DFT results

At the r2SCAN meta-GGA level, Sc4RuAu3 (space group P4/mmm) shows an interband contribution to ε$_{2}$ at 0.5 eV of 56, an interband contribution to ε$_{2}$ at 0.75 eV of 20, an interband contribution to ε$_{2}$ at 1 eV of 14, an interband contribution to ε$_{2}$ at 1.25 eV of 19, an interband contribution to ε$_{2}$ at 1.5 eV of 12 and an interband contribution to ε$_{2}$ at 2 eV of 9.7.

According to r2SCAN meta-GGA, La$_{4}$C$_{5}$ (space group Pbam, No. 55) has an interband contribution to ε$_{2}$ at 3 eV of 5.5 and an interband contribution to ε$_{2}$ at 5 eV of 5.6.

At the r2SCAN meta-GGA level, ZrPd$_{2}$Au$_{6}$ (space group C2/m, No. 12) shows an interband contribution to ε$_{2}$ at 3 eV of 16 and an interband contribution to ε$_{2}$ at 5 eV of 6.4.

According to r2SCAN meta-GGA, Pd$_{3}$In$_{2}$Se$_{2}$ (space group R$\bar{3}$m, No. 166) has an interband contribution to ε$_{2}$ at 0.5 eV of 80, an interband contribution to ε$_{2}$ at 0.75 eV of 35, an interband contribution to ε$_{2}$ at 1 eV of 23, an interband contribution to ε$_{2}$ at 1.25 eV of 15, an interband contribution to ε$_{2}$ at 1.5 eV of 13 and an interband contribution to ε$_{2}$ at 2 eV of 12.

At the r2SCAN meta-GGA level, CaYAu$_{6}$ (space group C2/m, No. 12) shows an interband contribution to ε$_{2}$ at 0.5 eV of 80, an interband contribution to ε$_{2}$ at 0.75 eV of 48, an interband contribution to ε$_{2}$ at 1 eV of 35, an interband contribution to ε$_{2}$ at 1.25 eV of 25, an interband contribution to ε$_{2}$ at 1.5 eV of 20 and an interband contribution to ε$_{2}$ at 2 eV of 6.6.

At the r2SCAN meta-GGA level, Zr4IrAg (space group P4/mmm) shows an interband contribution to ε$_{2}$ at 3 eV of 13 and an interband contribution to ε$_{2}$ at 5 eV of 9.6.

At the r2SCAN meta-GGA level, Gd$_{2}$Ag (space group I4/mmm, No. 139) shows an interband contribution to ε$_{2}$ at 0.5 eV of 30, an interband contribution to ε$_{2}$ at 0.75 eV of 28, an interband contribution to ε$_{2}$ at 1 eV of 27, an interband contribution to ε$_{2}$ at 1.25 eV of 20, an interband contribution to ε$_{2}$ at 1.5 eV of 18 and an interband contribution to ε$_{2}$ at 2 eV of 17.

At the r2SCAN meta-GGA level, Ag7Zn3Ga2 (space group Fmmm) shows an interband contribution to ε$_{2}$ at 3 eV of 4.6 and an interband contribution to ε$_{2}$ at 5 eV of 3.8.

At the r2SCAN meta-GGA level, BaNiAl$_{4}$ (space group Cmcm, No. 63) shows an interband contribution to ε$_{2}$ at 0.5 eV of 65, an interband contribution to ε$_{2}$ at 0.75 eV of 54, an interband contribution to ε$_{2}$ at 1 eV of 43, an interband contribution to ε$_{2}$ at 1.25 eV of 29, an interband contribution to ε$_{2}$ at 1.5 eV of 26 and an interband contribution to ε$_{2}$ at 2 eV of 22.

At the r2SCAN meta-GGA level, Y$_{2}$Zr$_{2}$N$_{3}$ (space group C2/m, No. 12) shows an interband contribution to ε$_{2}$ at 3 eV of 7.4 and an interband contribution to ε$_{2}$ at 5 eV of 4.6.

According to r2SCAN meta-GGA, Pt$_{15}$AgZn$_{4}$ (space group P4/mmm, No. 123) has an interband contribution to ε$_{2}$ at 0.5 eV of 105, an interband contribution to ε$_{2}$ at 0.75 eV of 55, an interband contribution to ε$_{2}$ at 1 eV of 50, an interband contribution to ε$_{2}$ at 1.25 eV of 39, an interband contribution to ε$_{2}$ at 1.5 eV of 30 and an interband contribution to ε$_{2}$ at 2 eV of 23.

According to r2SCAN meta-GGA, ordered Hf$_{0.8}$Zr$_{0.2}$Zn (space group P4/mmm, No. 123) has an interband contribution to ε$_{2}$ at 3 eV of 14 and an interband contribution to ε$_{2}$ at 5 eV of 7.1.

According to r2SCAN meta-GGA, MgRhAl$_{3}$ (space group Pnma, No. 62) has an interband contribution to ε$_{2}$ at 0.5 eV of 71, an interband contribution to ε$_{2}$ at 0.75 eV of 58, an interband contribution to ε$_{2}$ at 1 eV of 62, an interband contribution to ε$_{2}$ at 1.25 eV of 45, an interband contribution to ε$_{2}$ at 1.5 eV of 31 and an interband contribution to ε$_{2}$ at 2 eV of 23.

At the r2SCAN meta-GGA level, Mg$_{5}$CuAu$_{6}$ (space group Immm, No. 71) shows an interband contribution to ε$_{2}$ at 3 eV of 4.2 and an interband contribution to ε$_{2}$ at 5 eV of 2.7.

According to r2SCAN meta-GGA, Pd$_{4}$Au$_{3}$Sn$_{2}$ (space group C2/m, No. 12) has an interband contribution to ε$_{2}$ at 3 eV of 9.9 and an interband contribution to ε$_{2}$ at 5 eV of 7.1.

At the r2SCAN meta-GGA level, YbTaRu2 (space group P4/mmm) shows an interband contribution to ε$_{2}$ at 0.5 eV of 37, an interband contribution to ε$_{2}$ at 0.75 eV of 36, an interband contribution to ε$_{2}$ at 1 eV of 29, an interband contribution to ε$_{2}$ at 1.25 eV of 27, an interband contribution to ε$_{2}$ at 1.5 eV of 24 and an interband contribution to ε$_{2}$ at 2 eV of 27.

At the r²SCAN+rVV10 level, TeSe (space group I4/m, No. 87) shows an interband contribution to ε$_{2}$ at 3 eV of 20 and an interband contribution to ε$_{2}$ at 5 eV of 2.0.

According to r2SCAN meta-GGA, LaNiAl4Ge2 (space group R-3m) has an interband contribution to ε$_{2}$ at 3 eV of 13 and an interband contribution to ε$_{2}$ at 5 eV of 10.

According to r2SCAN meta-GGA, Ti$_{2}$WIn (space group P4/mmm, No. 123) has an interband contribution to ε$_{2}$ at 3 eV of 19 and an interband contribution to ε$_{2}$ at 5 eV of 14.

According to r2SCAN meta-GGA, Ac$_{2}$TlIn (space group Fm$\bar{3}$m, No. 225) has an interband contribution to ε$_{2}$ at 3 eV of 6.4 and an interband contribution to ε$_{2}$ at 5 eV of 3.5.

At the r2SCAN meta-GGA level, SrPt$_{2}$ZnSi$_{2}$ (space group P$\bar{3}$m1, No. 164) shows an interband contribution to ε$_{2}$ at 0.5 eV of 39, an interband contribution to ε$_{2}$ at 0.75 eV of 19, an interband contribution to ε$_{2}$ at 1 eV of 15, an interband contribution to ε$_{2}$ at 1.25 eV of 11, an interband contribution to ε$_{2}$ at 1.5 eV of 9.6 and an interband contribution to ε$_{2}$ at 2 eV of 9.1.

According to r²SCAN+rVV10, BaLa2CuS4 (space group Cmcm) has an interband contribution to ε$_{2}$ at 0.5 eV of 1.7, an interband contribution to ε$_{2}$ at 0.75 eV of 9.2, an interband contribution to ε$_{2}$ at 1 eV of 7.1, an interband contribution to ε$_{2}$ at 1.25 eV of 4.9, an interband contribution to ε$_{2}$ at 1.5 eV of 1.3 and an interband contribution to ε$_{2}$ at 2 eV of 1.1.

At the r2SCAN meta-GGA level, YHfRhIr (space group F$\bar{4}$3m, No. 216) shows an interband contribution to ε$_{2}$ at 3 eV of 7.8 and an interband contribution to ε$_{2}$ at 5 eV of 11.

According to r2SCAN meta-GGA, CaAu$_{3}$ (space group P6$_{3}$/mmc, No. 194) has an interband contribution to ε$_{2}$ at 0.5 eV of 109, an interband contribution to ε$_{2}$ at 0.75 eV of 62, an interband contribution to ε$_{2}$ at 1 eV of 29, an interband contribution to ε$_{2}$ at 1.25 eV of 19, an interband contribution to ε$_{2}$ at 1.5 eV of 13 and an interband contribution to ε$_{2}$ at 2 eV of 8.7.